First-principles data

amorphous InGaZnO4, O atom (neighbours Ga at 1.81 Å (which has 4 O), Zn at 1.96 Å (4 O), In at 2.00 Å (4 O); 2.56 Å from the defect) at an O vacancy (charge +2; the missing O was bonded to 2 In and 1 Zn; nearest metals In at 2.0 Å, In at 2.1 Å, Zn at 2.8 Å, Zn at 3.5 Å and Ga at 3.6 Å) | r²SCAN (remark: not checked against measurements; a learned potential made the glass; includes a lasting rearrangement of the glass; without the cell's charged background, about 0.2 eV higher per unit of positive charge; with the core hole its sign may differ) | initial-state O 1s binding-energy shift (relative to its element's mean in the defect-free film): 0.13 eV | initial-state O 1s binding-energy shift (relative to the same atom without the defect): 0.65 eV